| Compound | Space group | Functional | Result |
|---|---|---|---|
| Ba2CeZrO6 | R-3, #148 | r2SCAN | magnetic moment 0.00 μB/atom |
| Bi2Sb2S3 | R-3m, #166 | r2SCAN+D4 | shear modulus 19 GPa; Young's modulus 48 GPa |
| AgGaTeI2 | Cm | r2SCAN+rVV10 | volume 33.8 Å³/atom |
| La3Co4Ni11 | Cmmm, #65 | r2SCAN | magnetic moment 0.58 μB/atom |
| Ta2Au2Ge | P4/m, #83 | r2SCAN | volume 17.3 Å³/atom |
| TlBiSe2 | Fd-3m, #227 | r2SCAN+rVV10 | density 8.12 g/cm³; energy above competing phases 11 meV/atom; cohesive energy 3.07 eV/atom |
| CaFeIn3O4 | Pmmn, #59 | r2SCAN | volume 14.7 Å³/atom |
| Ti2Ru2Si | P21/m, #11 | r2SCAN | volume 14.1 Å³/atom |